Simulation summary

Within r2SCAN, an O atom (bonded to 1 Ga and 2 Zn; 2.94 Å from the defect) at interstitial H (charge +1; as a hydroxyl; nearest metals Zn at 2.5 Å, In at 2.6 Å, Zn at 2.6 Å, Ga at 2.7 Å and Zn at 2.9 Å) in low-density amorphous structure of InGaZnO4 at 5.53 grams per cubic centimetre (remark: not checked against measurements; a learned potential made the glass; the structure isn't a minimum in HSE06; includes a lasting rearrangement of the glass; without the cell's charged background, about 0.2 eV higher per unit of positive charge; with the core hole its sign may differ) is found to have an initial-state contribution to the O 1s binding energy shift from the average over O atoms in the defect-free film of -0.25 eV and an O 1s binding energy shift in the initial-state approximation, relative to the same atom without the defect of 0.32 eV.
Within r²SCAN+rVV10 with HSE06 band edges, tantalum at an interstitial site (Ta_{i}) in As1 In1 (at the chemical-potential limit giving the lowest formation energy, Δμ(Ta) = -0.6 eV (elemental reference)) (remark: a lower state may be missing; not checked against measurements) is found to have a ΔE_f(q = +3) with the Fermi energy at the VBM of 2.91 eV.
Within PBEsol ΔSCF on HSE06 geometries, an O atom (bonded to 1 Si at 1.63 Å, 1 Al at 1.82 Å and 1 Hf at 2.23 Å; 0.2 Å into the amorphous HfO2 from the SiO2/HfO2 interface nearest the channel's lower face) in a stack of aluminum-doped HfO2/SiO2 on (001) silicon (remark: atoms' shifts narrowly missed their lab check; one small model of the interface; includes this model's interface dipole) is found to have an O 1s photoelectron peak shift in binding energy, zeroed at the mean line within the amorphous SiO2 film on the channel's upper side of 0.42 eV, an O 1s ΔBE (initial-state part, ref. mean BE inside a-SiO2 on the top side of the channel) of 0.79 eV and a total minus initial-state O 1s core-level shift, both relative to the mean line inside the amorphous SiO2 on the channel's upper face of -0.37 eV.
Within TASK, a Si dangling bond (backed by two Si and one O) with B in place of the Si near the interface of Al2O3 on Si(001) (0.6 Å deep in Si, interface 2, bottom Si(001)/Al2O3 interface) (remark: one site in one model; one charge is only metastable; the same calculation in HSE06 missed its lab check) is found to have a trap energy E_T − E_V for the 0/-1 transition, referenced to the Si valence band of 1.20 eV and a trap energy E_T − E_V for the -1/-2 transition, referenced to the Si valence band of 1.33 eV.